Crystal & Case & Method & Remark & Result \\
\hline
non-crystalline InGaZnO$_{4}$ formed by cooling at 270 kelvin per picosecond & In atom (bonded to 5 O; to 6 O without the defect; 2.50 Å from the defect) at an O vacancy holding one H (charge +1; as H on metal; the missing O was bonded to 2 In and 1 Ga; nearest metals Ga at 1.9 Å, In at 2.1 Å, In at 2.5 Å, Ga at 3.5 Å and In at 3.5 Å) & r2SCAN & not checked against measurements; a learned potential made the glass; without the cell's charged background, about 0.2 eV higher per unit of positive charge; with the core hole its sign may differ & initial-state ΔBE(In 1s) vs. the In mean in the defect-free film 0.11 eV; In 1s binding energy shift in the initial-state approximation, relative to the same atom without the defect 0.35 eV \\
gaseous Si(NCO)3⁺ & singlet, cation of: tris(isocyanato)silicon & ωB97X-D3(BJ) & - & net atomic charge of silicon in the Hirshfeld scheme 0.86 e; Hirshfeld charge on each isocyanato ligand 0.05 e \\
(0001) slab of AlN in the wurtzite structure between the RuO$_{2}$ faces of shorted SrRuO$_{3}$(001) electrodes & 8 cation planes thick, cubic perovskite SrRuO3 strained to fit the film, single domain, at the interface that the polarization points toward & r2SCAN+rVV10 & not checked against measurements; an electrode reconstructed; an interface reacted & areal density of Al(film)–Ru(electrode) contacts 18.7 per nm²; shortest contact distance between film Al and electrode Ru atoms 2.49 Å; mean contact distance between the film's aluminum and the electrode's ruthenium atoms 2.80 Å \\
hydroxylated monoclinic HfO$_{2}$(-111) with 2.3 terminal and 2.3 bridging OH per nm², after adsorption of 6.1 HCl per nm² & A = 1.31 nm² per surface cell & RPBE//r2SCAN+rVV10 & - & vacuum-level shift ΔE$_{vac}$ from the unmodified surface, with the slab-interior potential as reference 1.30 eV \\
bare Si(100) p(2×2) surface with tilted dimers & C atom (bonded to 3 H and N; one of 2 alike) of intact adsorbed SiMe3(NMe2), surface coverage 0.85 nm⁻² & PBEsol ΔSCF on r2SCAN+rVV10 geometries & not checked against measurements & C 1s core-level shift (CLS) from the C site with 3 H and one N as nearest neighbors in an isolated DMATMS molecule -0.14 eV \\
initially bare Al(110), after adsorbing 4.4 Cl per nm² & removal of one surface atom as AlCl3(g), 0.90 nm² cell & rev-vdW-DF2//r2SCAN+rVV10 & not checked against measurements; an upper bound & removal energy at the easiest site found, with any ligands taken from the surface 1.42 eV \\
amorphous In-Ga-Zn oxide (In:Ga:Zn = 1:1:2) & O atom (bonded to 1 In, 1 Ga and 1 Zn at 1.83 to 2.07 Å), defect-free, quenched sample 3 & r2SCAN & such values missed their lab check; a learned potential made the glass & oxygen-17 quadrupolar coupling C_Q 5.22 MHz; EFG tensor asymmetry 0.28 \\
Ge-substituted GaAs (F-43m, 1.56% Ge occupancy on the As site, 3.4×10²⁰ cm⁻³) & periodically doped with neutral impurities, r2SCAN cell parameters from before doping, excluding SOC & LAK on r2SCAN geometries & not checked against measurements & E$_{VBM}$ − E$_{F}$ of the pure host at equal hole concentration with a homogeneous compensating background charge 0.141 eV \\